First-principles data

dicalcium stannate (Pbam), O-site As (4-fold site), 1 in every 16 substituted by SOGGA11 (remark: doubtful: it includes the strain energy of another functional's geometry) -> substitution energy 5.6 eV
KTe (P-62m), Sr substituting for K (site 1 of 2), 1 in 18 by DFT (r2SCAN) (remark: doubtful) -> substitution energy -1.7 eV
β-iron disilicide, Fe-site Ag (site 2 of 2), 1 in every 8 substituted by DFT (LDA) (remark: doubtful: it includes the strain energy of another functional's geometry) -> substitution energy 4.3 eV
NbW3S7Se (Cm), S-site Cl (site 4 of 7), 1 in every 14 substituted by r2SCAN+D3(BJ) -> substitution energy -0.3 eV
fluorite-type platinum dialuminide (Fm-3m), Al-site Au, 1 in every 16 substituted by hybrid DFT (HSE06) (remark: doubtful) -> substitution energy 1.6 eV
orthorhombic dibarium silicate (Pnma), Ba-site Sc (20-fold site), 1 in every 8 substituted by BEEF-vdW -> substitution energy 2.0 eV
LaPdHg (P31m), Pd-site Zn (next to 6 Hg and 3 La), 1 in every 9 substituted by PET-OMat-S (machine-learned potential) -> substitution energy 0.9 eV
YPdTl (P31m), Tl-site Sn, 1 in every 9 substituted by hybrid DFT (HSE06) -> substitution energy -0.9 eV
discandium carbide (P-3m1), C-site Si, 1 in every 9 substituted by PET-OMat-S (machine-learned potential) -> substitution energy 1.6 eV
VMo4 (R-3m), vanadium-site Zr, 1 in every 7 substituted by r2SCAN+SOC (remark: doubtful: it includes the strain energy of another functional's geometry) -> substitution energy 0.6 eV
Fe4PtNi3 (P4/mmm), Ni-site Zn (site 1 of 3), 1 in every 12 substituted by r2SCAN+rVV10 -> substitution energy 0.3 eV
Hf2SnGeO8 (Pm), O-site Cl (site 5 of 8), 1 in every 16 substituted by SevenNet-l3i5 (machine-learned potential) -> substitution energy 3.8 eV
Pd5Se2 (P-1), Se-site I, 1 in every 8 substituted by optB88-vdW (remark: doubtful: it includes the strain energy of another functional's geometry) -> substitution energy 0.9 eV
TaNb2WCo8 (P3m1), Hf substituting for Nb (next to 12 Co, 1 Nb and 3 W), 1 in 6 by r2SCAN+SOC (remark: doubtful: it includes the strain energy of another functional's geometry) -> substitution energy -0.4 eV
D019 yttrium trialuminide (P63/mmc), Al-site Ga, 1 in every 18 substituted by DFT-PBEsol -> substitution energy -0.2 eV
AgGa2Se4 (I-4), Ge substituting for Ga (site 1 of 2), 1 in 10 by DFT-PBEsol -> substitution energy 0.1 eV
211 MAX phase chromium aluminium carbide, Al-site Re, 1 in every 8 substituted by DFT (r2SCAN) (remark: doubtful: the cells may be in different spin or electronic states, so their differences needn't come from the stated change) -> substitution energy 0.0 eV
Hf3Co2Zn3 (P31m), Co-site Fe, 1 in every 6 substituted by DFT (r2SCAN) -> substitution energy 0.8 eV
hexagonal YGaO3 (P63cm), Y-site Hf (site 1 of 2), 1 in every 6 substituted by DFT (r2SCAN) -> substitution energy 1.5 eV
AuAgIn4 (P4/mmm), Ag-site Cd, 1 in every 4 substituted by DFT-PBEsol (remark: doubtful) -> substitution energy 0.3 eV
LuCuPbSe3 (Cmcm), Lu-site Zr, 1 in every 6 substituted by DFT (r2SCAN) -> substitution energy 1.7 eV
monteponite (cadmium monoxide), Cd-site Ge, 1 in every 16 substituted by r2SCAN+rVV10 -> substitution energy 0.4 eV
In2Al2PSb3 (Pm), Sb-site Ge (site 1 of 3), 1 in every 12 substituted by hybrid DFT (HSE06) (remark: doubtful) -> substitution energy 0.7 eV
orthorhombic gadolinium orthoaluminate, Al-site Sn, 1 in every 8 substituted by SevenNet-l3i5 (machine-learned potential) -> substitution energy 6.0 eV